First-principles data

crystal  symmetry  case  method  calculated band gap [eV]  experiment
BeZn4Se2Te3  Cm  at 2 GPa  DD-r2SCANH  2.61  -
Ni₃In₂Se₂ shandite  -  pressure: 16 GPa  PBEsol+DMFT  0.00  -
BaCd2O3  P-3m1  on the lattice of SrCd2O3  HSE06  2.23  -
CuCrO2  Cmcm  -3% uniaxial strain along [100]  r2SCAN  1.86  unstrained CuCrO2 (R-3m): band gap = 3.2 eV